Calculated properties

Al<sub>2</sub>InB<sub>2</sub>As<sub>5</sub> [No. 1], V<sub>B</sub>[0] (site 2 of 2), 30-site supercell
functional: r2SCAN meta-GGA
calculated largest energy gap near the Fermi level: 0.288 eV
calculated energy gap between occupied and unoccupied states: 0.000 eV